{"compound": "Zn2MnTa2O8", "space_group": "C2/c", "system": "(100) surface, Zn-terminated, with O beneath", "method": "r2SCAN+U", "change in distance of the outermost Zn atoms from the slab midplane on relaxation [angstrom]": -0.51}
{"compound": "YWC2", "space_group": "Pnma", "system": "(001) surface, C-terminated, with W beneath", "method": "r2SCAN meta-GGA", "change in distance of the outermost C atoms from the slab midplane on relaxation [angstrom]": -0.24}
{"compound": "ThTe2I2", "space_group": "C2/m", "system": "(001) surface, Te-terminated, with 2 I beneath", "method": "r2SCAN+rVV10", "change in distance of the outermost Te atoms from the slab midplane on relaxation [angstrom]": -0.01}
{"compound": "La3Ag", "space_group": "P4/mmm", "system": "(102) surface, La-terminated, with LaAg beneath", "method": "r2SCAN meta-GGA", "change in distance of the outermost La atoms from the slab midplane on relaxation [angstrom]": 0.14}
{"compound": "K2SnBr6 (potassium hexabromostannate)", "space_group": "P4/mnc", "system": "(101) surface, Br-terminated, with KBr beneath", "method": "r2SCAN+rVV10", "change in distance of the outermost Br atoms from the slab midplane on relaxation [angstrom]": -0.07}
{"compound": "Ru3Si", "space_group": "P4/mmm", "system": "(001) surface, terminated by half a plane of Si, with Ru beneath", "method": "r2SCAN meta-GGA", "change in distance of the outermost Si atoms from the slab midplane on relaxation [angstrom]": -0.27}
{"compound": "ZrRu3C", "space_group": "Pm-3m", "system": "(110) surface, terminated by half a plane of Ru, with ZrRuC beneath", "method": "r2SCAN meta-GGA", "change in distance of the outermost Ru atoms from the slab midplane on relaxation [angstrom]": -0.19}
{"compound": "hexagonal Ge2Sb2Te5", "space_group": "P-3m1", "system": "(01-11) surface, ending in half a plane of Te over Te and Sb", "method": "r2SCAN+rVV10", "change in distance of the outermost Te atoms from the slab midplane on relaxation [angstrom]": 0.07}
{"compound": "MgNi6Si6", "space_group": "P6/mmm", "system": "(10-11) surface, terminated by half a plane of Mg, with Si beneath", "method": "r2SCAN meta-GGA", "change in distance of the outermost Mg atoms from the slab midplane on relaxation [angstrom]": -0.01}
{"compound": "Ce2NiGa10", "space_group": "I4/mmm", "system": "(107) surface, Ga-terminated, with 2 Ga beneath", "method": "r2SCAN meta-GGA", "change in distance of the outermost Ga atoms from the slab midplane on relaxation [angstrom]": -0.49}
{"compound": "YCoSi2", "space_group": "Cmcm", "system": "(110) surface, ending in Y over Si", "method": "r2SCAN meta-GGA", "change in distance of the outermost Y atoms from the slab midplane on relaxation [angstrom]": -0.26}
{"compound": "ScZrIn", "space_group": "P6_3/mmc", "system": "(10-10) surface, ScIn-terminated, with 2 Zr beneath", "method": "r2SCAN meta-GGA", "change in distance of the outermost In atoms from the slab midplane on relaxation [angstrom]": -0.07, "change in distance of the outermost Sc atoms from the slab midplane on relaxation [angstrom]": 0.07}
{"compound": "NaCrF6", "space_group": "Pnma", "system": "(101) surface, F-terminated, with 2 F and Na2Cr beneath", "method": "r2SCAN+U", "change in distance of the outermost F atoms from the slab midplane on relaxation [angstrom]": 0.15}
{"compound": "NbRh", "space_group": "P4/mmm", "system": "(100) surface, terminated by half a plane of Rh, with Nb beneath", "method": "r2SCAN meta-GGA", "change in distance of the outermost Rh atoms from the slab midplane on relaxation [angstrom]": -0.21}
{"compound": "CaCu2S2", "space_group": "P-3m1", "system": "(10-12) surface, S-terminated, with Cu beneath", "method": "r2SCAN meta-GGA", "change in distance of the outermost S atoms from the slab midplane on relaxation [angstrom]": 0.03}
{"compound": "BaTe2O6", "space_group": "Cmcm", "system": "(110) surface, ending in O (out of BaO) over Te, 2 O, Ba (out of BaO) and 2 O", "method": "r2SCAN meta-GGA", "change in distance of the outermost O atoms from the slab midplane on relaxation [angstrom]": -0.21}
{"compound": "Sr2Cu2ZnO2S2", "space_group": "I4/mmm", "system": "(001) surface, terminated by half a plane of Cu, with S beneath", "method": "r2SCAN meta-GGA", "change in distance of the outermost Cu atoms from the slab midplane on relaxation [angstrom]": -0.46}
{"compound": "InGeTe3", "space_group": "R-3", "system": "(10-14) surface, Te-terminated, with InTe and Ge beneath", "method": "r2SCAN+rVV10", "change in distance of the outermost Te atoms from the slab midplane on relaxation [angstrom]": -0.08}
{"compound": "NbWB3", "space_group": "Cmcm", "system": "(010) surface, W-terminated, with B beneath", "method": "r2SCAN meta-GGA", "change in distance of the outermost W atoms from the slab midplane on relaxation [angstrom]": -0.10}
{"compound": "K2LiAlP2", "space_group": "Ibam", "system": "(010) surface, K-terminated, with P beneath", "method": "r2SCAN meta-GGA", "remark": "The ionisation energy lies outside the usual range, so it may be wrong", "change in distance of the outermost K atoms from the slab midplane on relaxation [angstrom]": 0.00}
{"compound": "USbTe", "space_group": "P4/nmm", "system": "(100) surface, terminated by half a plane of USbTe, with USbTe beneath", "method": "r2SCAN+rVV10", "change in distance of the outermost Sb atoms from the slab midplane on relaxation [angstrom]": 0.06, "change in distance of the outermost U atoms from the slab midplane on relaxation [angstrom]": -0.27, "change in distance of the outermost Te atoms from the slab midplane on relaxation [angstrom]": 0.04}
{"compound": "Ti4GeSi7", "space_group": "P-1", "system": "(001) surface, terminated by 2 Ti, with 2 Si and GeSi beneath", "method": "r2SCAN meta-GGA", "change in distance of the outermost Ti atoms from the slab midplane on relaxation [angstrom]": -0.22}
{"compound": "CaZn2As2", "space_group": "P-3m1", "system": "(0001) surface, ending in Zn over As", "method": "r2SCAN meta-GGA", "change in distance of the outermost Zn atoms from the slab midplane on relaxation [angstrom]": -0.27}
{"compound": "TmCd3", "space_group": "Cmcm", "system": "(001) surface, TmCd3-terminated, with TmCd3 beneath", "method": "r2SCAN meta-GGA", "change in distance of the outermost Tm atoms from the slab midplane on relaxation [angstrom]": -0.06, "change in distance of the outermost Cd atoms from the slab midplane on relaxation [angstrom]": 0.14}